Task: estimate the PBEsol result for monoclinic Ba2ULi2S5 in C2/m.
Answer: shear modulus (Hill average) 23.96 GPa, Young's modulus (Hill average) 60.45 GPa, largest spin moment on one atom 1.755 μB, Poisson's ratio (Hill average) 0.262, longitudinal speed of sound in a polycrystal 3.901 km/s and transverse speed of sound in a polycrystal 2.216 km/s

Q: What does HSE06 give for tetragonal Hf2RuPdAs2 in I-42d?
A: The formation energy is -0.97 eV/atom.

Q: What does PET-OMAD-S (machine-learned potential) give for orthorhombic Ca4ZnCu5Sn2 in Amm2?
A: The shear modulus (Hill average) is 33.39 GPa, the Young's modulus (Hill average) is 85.42 GPa, the Poisson's ratio (Hill average) is 0.279, the longitudinal speed of sound in a polycrystal is 4.359 km/s, the transverse speed of sound in a polycrystal is 2.413 km/s and the elastic Debye temperature is 300.8 K.

Q: What does PBEsol+DMFT give for Co2Pd2Ni3 in C2/m?
A: The computed band gap is 0.00 eV.